[LAK on r²SCAN geometries] amorphous In-Ga-Zn oxide (In:Ga:Zn = 1:1:4), O atom (bonded to 4 Zn at 1.95 to 2.01 Å), defect-free, quenched sample 1 (remark: such values missed their lab check; a learned potential made the glass; the sign means little, as η is near 1): nuclear quadrupole coupling constant C_Q of ¹⁷O = 2.32 MHz
[hybrid DFT (HSE06)] low quartz (SiO2), H(i)-F(O) associate, charge +1, spin 1/2, about C1 symmetry, nucleus: O with 2 Si at 1.61 to 1.62 Å, 2.32 Å from the atom with the most spin (remark: this charge is never the stable one): ¹⁷O isotropic hyperfine coupling constant = -14.8 MHz, uniaxial hyperfine constant b of the oxygen-17 nucleus (A∥ = a + 2b) = -4.50 MHz, ¹⁷O nuclear quadrupole coupling e²Qq/h = -5.33 MHz, nuclear quadrupole coupling asymmetry η = 0.20, spin-up minus spin-down electron count in the atom's Voronoi cell = 0.023 electrons, local s-channel spin population (PAW-sphere projection) = 0.002 electrons
[DFT (r2SCAN)] Ti diffusion along the Σ9 (114)[1-10] symmetric tilt grain boundary in bcc W (remark: this method missed its lab check): ΔE_sub of Ti relative to the most stable Ti state there = 0.00 eV, energy of the Ti_W–V_W pair relative to the most stable Ti state there = 2.07 eV, ΔE of the Ti interstitial or interstitialcy vs. the most stable Ti configuration there = 1.65 eV
[r²SCAN+rVV10//rev-vdW-DF2] the reaction CH2CH* + O* → C2H2* + OH* on Mo(321) (remark: the same calculation in rev-vdW-DF2 missed its lab check): activation energy Ea (reference: reactants adsorbed separately) = 1.39 eV